Calculated properties

LaN (lanthanum nitride) (R3m)
functional: r2SCAN+D4
ΔHf: -1.60 eV/atom
experiment: LaN (NaCl type, Fm-3m): formation enthalpy -72 kcal/mol

WRuOs intermetallic (Cmcm), spin polarization neglected
functional: r²SCAN
ΔHf: -0.01 eV/atom

Ac2CuSbTe5 (Pnma)
functional: r²SCAN
ΔHf: -1.10 eV/atom

Ni2IrSn4 intermetallic (R-3m)
functional: r²SCAN
ΔHf: -0.19 eV/atom

ScZr5CuTe2 (Amm2)
functional: r2SCAN+rVV10
ΔHf: -0.62 eV/atom

CsCo2As2 (cesium cobalt arsenide) (P-3m1)
functional: r²SCAN
ΔHf: -0.20 eV/atom

Ba3Y2ScTi3N9 (C2/c)
functional: HSEsol
ΔHf: -1.60 eV/atom

Ni6CrO8 (nickel chromium oxide) (Cmmm)
functional: r2SCAN+U+rVV10
ΔHf: -1.36 eV/atom